First-principles data

Crystal; Symmetry; Method; Photon energy hν at the 1 per micron onset of direct absorption [eV]; Computed E_onset − Eg [eV]; Photon energy hν at the 10 per micron onset of direct absorption [eV]; α_dir(589 nm) [per μm]; Ideal solar cell efficiency for a 0.5 μm thick absorber with direct absorption only [%]
orthorhombic Ba5(BO3)3Br; C2221, No. 20; r²SCAN shifted to the HSE06 gap; 6.19; 0.77; 6.90; 0.00; 0.0
Cd2P2O7; P-1; r²SCAN shifted to the HSE06 gap; 5.79; 1.05; 6.78; 0.00; 0.0
monoclinic ZrBr2Cl2; P2/c, No. 13; r²SCAN+rVV10 shifted to the HSE06 gap; 4.09; 0.05; 4.20; 0.00; 0.0
rhombohedral RbSrBr3; R-3, No. 148; r²SCAN+rVV10 shifted to the HSE06 gap; 5.81; 0.06; 6.56; 0.00; 0.0
rhombohedral AgVF6; R-3m, No. 166; r²SCAN shifted to the HSE06 gap; 3.01; 0.01; 3.07; 0.00; 4.1
monoclinic C8H12BrN3O3S; P21, No. 4; r²SCAN+rVV10 shifted to the HSE06 gap; 3.93; 0.03; 4.45; 0.00; 0.1
B-type Sc2O3; -; r²SCAN shifted to the HSE06 gap; 5.53; 0.30; 5.99; 0.00; 0.0
monoclinic Mn(IO3)2; P21, No. 4; r²SCAN shifted to the HSE06 gap; 3.47; 0.06; 3.68; 0.00; 1.3